{"compound": "a-In–Ga–Zn–O with cation ratio In:Ga:Zn = 5:1:3", "system": "In atom (bonded to 5 O; 3.90 Å from the defect) at an O vacancy holding one H (charge +1; as H on metal; the missing O was bonded to 2 In and 1 Zn; nearest metals In at 2.1 Å, In at 2.1 Å, Zn at 2.2 Å, In at 3.2 Å and Zn at 3.2 Å)", "method": "DFT (r2SCAN)", "remark": "such values missed their lab check, which had only other elements; a learned potential made the glass", "¹¹⁵In quadrupole coupling C_Q (eQV_zz/h) [MHz]": 176, "quadrupolar asymmetry parameter ηQ": 0.32}
{"compound": "chromium-doped ZrO2, monoclinic P21/c polymorph, 6.25% cation-site substitution, 1.56% of O sites vacant as compensation", "system": "stress-free, Zr30Cr2O63 SQS supercell, one configuration", "method": "r2SCAN+rVV10", "remark": "not checked against measurements", "shortest pseudocubic lattice parameter [Å]": 5.130, "pseudocubic lattice parameter bpc, with apc ≤ bpc ≤ cpc [Å]": 5.188, "pseudocubic long-axis length [Å]": 5.315}
{"compound": "fluorinated rutile SnO2(110) slab with 9.3 surface F per nm²", "system": "reaction Sn* + F* + HCl(g) → SnCl* + HF(g) at a top Sn atom (originally bonded to 5 O and 1 F), surface area of 1.29 nm² per cell", "method": "rev-vdW-DF2//r2SCAN+rVV10", "remark": "not checked against measurements; sensitive to the slab's thickness", "ΔE_uptake of the ligand [eV]": -0.25}
{"compound": "SiO2(101) surface in the α-cristobalite phase with a silanol number of 4.9 OH/nm² (single silanols)", "system": "etch step (*O)3Si(OCH3) + HF(g) + H2O(g) → (*O)2SiF(OCH3) + *OH + H2O(g) (HF breaking the Si-O back bond, with H2O as the proton's relay), simulation cell of 1.63 nm²", "method": "HSE06-D3(BJ)//r2SCAN+rVV10 with a ωB97M-V cluster correction", "remark": "r2SCAN+rVV10 missed its lab check on barriers", "Ea (from the adsorbed state) [eV]": 1.20, "transition-state energy relative to the separated reactants [eV]": -0.12}